Calculated properties

Vacancy-mediated migration of antimony in zirconium mononitride (ZrN) in Fm-3m, #225 (N-site substitutional–vacancy pair, vacancy also on the N site) was studied in PBEsol on r2SCAN geometries (remark: not checked against measurements; activation energies built on it missed their lab check), where its 3D migration barrier equals 3.22 eV and its highest saddle-point energy for solute jumps, relative to the most stable solute–vacancy pair equals 2.72 eV. Within RPBE on r2SCAN geometries, Os migration by the vacancy mechanism in Ta2AlC in P63/mmc (on Al's site, paired with a vacancy of Al) (remark: not checked against measurements; a lower resting form in this method isn't counted; activation energies built on it missed their lab check) is found to have an E_m in the (001) plane of 1.07 eV and a highest saddle-point energy for solute jumps, relative to the most stable solute–vacancy pair of 1.07 eV.